* CaP2SrZn in Cmc2_1: r2SCAN (remark: signs depend on the cell's orientation) Pockels coefficient (r23) -3.74 pm/V, Pockels coefficient (r42) -2.94 pm/V, Pockels coefficient (r51) -0.87 pm/V, Pockels coefficient (r33) -0.40 pm/V, Pockels coefficient (r13) 0.12 pm/V
* Mg4Se3S in Pmn21: r2SCAN and r2SCAN+rVV10 (remark: signs depend on the cell's orientation) Pockels coefficient (r33) -1.29 pm/V, Pockels coefficient (r13) 0.21 pm/V, Pockels coefficient (r23) 0.20 pm/V, Pockels coefficient (r42) 0.14 pm/V, Pockels coefficient (r51) 0.14 pm/V
* In2SeTe3Zn in P1: r2SCAN and r2SCAN+rVV10 (remark: signs depend on the cell's orientation) Pockels coefficient (r21) 0.30 pm/V, Pockels coefficient (r62) 0.26 pm/V, Pockels coefficient (r42) 0.24 pm/V, Pockels coefficient (r43) 0.22 pm/V, Pockels coefficient (r12) 0.05 pm/V, Pockels coefficient (r61) 0.04 pm/V
* Be2K2O15Si6 in Cmc2_1: r2SCAN (remark: signs depend on the cell's orientation) Pockels coefficient (r23) -0.20 pm/V, Pockels coefficient (r51) 0.07 pm/V, Pockels coefficient (r13) 0.06 pm/V, Pockels coefficient (r42) 0.06 pm/V, Pockels coefficient (r33) 0.03 pm/V